Simulation summary

Task: estimate the r2SCAN result for monoclinic ZrSnO<sub>3</sub> (space group No. 14).
Answer: E<sub>form</sub> -2.8 eV atom⁻¹

Task: estimate the r2SCAN result for hexagonal ordered Sc<sub>0.5</sub>In<sub>0.5</sub>ZrN (space group No. 194).
Answer: E<sub>form</sub> -1.5 eV atom⁻¹

Q: What does r2SCAN give for tetragonal Ca<sub>5</sub>Y<sub>2</sub>O<sub>7</sub> (space group No. 139)?
A: The E<sub>form</sub> is -3.2 eV atom⁻¹.

Task: estimate the r2SCAN result for cubic InHf<sub>4</sub>S<sub>8</sub> (space group No. 216).
Answer: E<sub>form</sub> -1.6 eV atom⁻¹

Task: estimate the r²SCAN+rVV10 result for BiAsO4 (space group I41/a).
Answer: E<sub>form</sub> -1.5 eV atom⁻¹
Experimentally, BiAsO4 (phase not stated) has a formation enthalpy of -795.21 kJ/mol, or -1.3736 eV/atom (298.15 K).

Q: What does r2SCAN give for orthorhombic SrPd<sub>5</sub>P<sub>3</sub> (space group No. 63)?
A: The E<sub>form</sub> is -0.7 eV atom⁻¹.

Task: estimate the r2SCAN result for rhombohedral HfZr<sub>2</sub>WC<sub>4</sub> (space group No. 166).
Answer: E<sub>form</sub> -0.8 eV atom⁻¹

Q: What does LDA give for rhombohedral ScAlO<sub>3</sub> (space group No. 148)?
A: The E<sub>form</sub> is -3.6 eV atom⁻¹.

Task: estimate the r2SCAN result for tetragonal NaZrIr<sub>5</sub>Si<sub>2</sub> (space group No. 123).
Answer: E<sub>form</sub> -0.6 eV atom⁻¹

Q: What does r2SCAN give for monoclinic Cu<sub>2</sub>Ir<sub>13</sub>O<sub>30</sub> (space group No. 6)?
A: The E<sub>form</sub> is -0.9 eV atom⁻¹.

Task: estimate the r²SCAN+rVV10 result for orthorhombic Ca<sub>2</sub>PbSnSe<sub>4</sub> (space group No. 44).
Answer: E<sub>form</sub> -1.4 eV atom⁻¹

Task: estimate the r²SCAN+rVV10 result for tetragonal Ta<sub>11</sub>W<sub>5</sub>Sn (space group No. 129) (without spin polarization).
Answer: E<sub>form</sub> 0.0 eV atom⁻¹

Q: What does r2SCAN give for RbAgZrS3 (space group Cmcm)?
A: The E<sub>form</sub> is -1.3 eV atom⁻¹.

Q: What does HSE06 give for zinc-blende BP?
A: The E<sub>form</sub> is -0.5 eV atom⁻¹.
In experiments on it, the formation enthalpy is -27.6 kcal/mol (cubic, 298 K).

Task: estimate the r2SCAN result for BaSi2-type BaGe<sub>2</sub>.
Answer: E<sub>form</sub> -0.6 eV atom⁻¹

Q: What does r2SCAN give for marcasite RuP<sub>2</sub>?
A: The E<sub>form</sub> is -0.7 eV atom⁻¹.

Task: estimate the r2SCAN result for triclinic NaMg<sub>6</sub>AlGe<sub>3</sub>O<sub>13</sub>(OH)F (space group No. 2).
Answer: E<sub>form</sub> -2.5 eV atom⁻¹

Q: What does r²SCAN+rVV10 give for tetragonal HgAl<sub>2</sub>S<sub>4</sub> (space group No. 112)?
A: The E<sub>form</sub> is -1.0 eV atom⁻¹.

Task: estimate the r2SCAN result for MnRu2Ga3 (space group P-3m1).
Answer: E<sub>form</sub> -0.3 eV atom⁻¹

Q: What does r²SCAN+D4 give for triclinic Bi<sub>4</sub>Nb<sub>4</sub>O<sub>15</sub>Cl<sub>2</sub> (space group No. 2)?
A: The E<sub>form</sub> is -2.3 eV atom⁻¹.

Task: estimate the PBEsol result for orthorhombic Zr<sub>3</sub>NiPt<sub>2</sub>In<sub>2</sub>Te (space group No. 44).
Answer: E<sub>form</sub> -0.8 eV atom⁻¹

Task: estimate the r²SCAN+rVV10 result for triclinic GdIn<sub>7</sub>Se<sub>20</sub> (space group No. 1).
Answer: E<sub>form</sub> -0.5 eV atom⁻¹

Task: estimate the r²SCAN+rVV10 result for tetragonal Na<sub>2</sub>ZnSi<sub>5</sub> (space group No. 122).
Answer: E<sub>form</sub> 0.0 eV atom⁻¹

Q: What does r²SCANh give for triclinic Be<sub>7</sub>H<sub>4</sub>Te<sub>5</sub> (space group No. 1)?
A: The E<sub>form</sub> is -0.3 eV atom⁻¹.

Q: What does r2SCAN give for KBaLaSiO5 (space group Ima2)?
A: The E<sub>form</sub> is -3.1 eV atom⁻¹.

Q: What does r²SCAN+rVV10 give for monoclinic Bi<sub>2</sub>SF<sub>4</sub> (space group No. 12)?
A: The E<sub>form</sub> is -2.1 eV atom⁻¹.

Q: What does PBEsol give for tetragonal ZrGeSb (space group No. 129)?
A: The E<sub>form</sub> is -0.7 eV atom⁻¹.

Task: estimate the r2SCAN result for trigonal AgScTi<sub>2</sub>Te<sub>6</sub> (space group No. 162).
Answer: E<sub>form</sub> -0.8 eV atom⁻¹

Q: What does r2SCAN give for triclinic Hf<sub>7</sub>Ge<sub>15</sub>O<sub>40</sub>(BO<sub>4</sub>)(AsO<sub>4</sub>) (space group No. 1) (without spin polarization)?
A: The E<sub>form</sub> is -2.3 eV atom⁻¹.

Q: What does r²SCANh give for trigonal CsSnIO<sub>6</sub> (space group No. 149)?
A: The E<sub>form</sub> is -1.1 eV atom⁻¹.

Task: estimate the r2SCAN result for NaPd5 (space group P6/mmm).
Answer: E<sub>form</sub> 0.0 eV atom⁻¹

Q: What does r2SCAN give for trigonal LuAu<sub>3</sub>O<sub>6</sub> (space group No. 164)?
A: The E<sub>form</sub> is -1.0 eV atom⁻¹.